Computed values

[PET-OMat-S (machine-learned potential)] Be3Zn2Se2Te3 (R3m, no. 160) (remark: without LO-TO splitting): highest optical phonon frequency at Γ = 520 cm^-1
[MACE-MPA-0 (machine-learned potential)] FeB2 (R-3m) (remark: without LO-TO splitting): highest optical phonon frequency at Γ = 955 cm^-1
[PBEsol] HfVCS (P-6m2) (remark: without LO-TO splitting): highest optical phonon frequency at Γ = 637 cm^-1
[PET-OMat-S (machine-learned potential)] In2AlGaAs2Sb2 (Pm, no. 6), lattice fixed to that of In2AlGaP2Sb2 (remark: without LO-TO splitting): highest optical phonon frequency at Γ = 337 cm^-1
[PBEsol] ZrZnCuIn (F-43m) (remark: without LO-TO splitting): highest optical phonon frequency at Γ = 189 cm^-1
[PBEsol] RhSn2 (I4/mcm), +2% biaxial strain in the (001) plane, other dimensions held (remark: without LO-TO splitting): highest optical phonon frequency at Γ = 222 cm^-1
[PBEsol] LaY2NO2 (P-3m1, no. 164) (remark: without LO-TO splitting): highest optical phonon frequency at Γ = 479 cm^-1
[MACE-MPA-0 (machine-learned potential)] Ta3N2 (R-3c, no. 167) (remark: without LO-TO splitting): highest optical phonon frequency at Γ = 559 cm^-1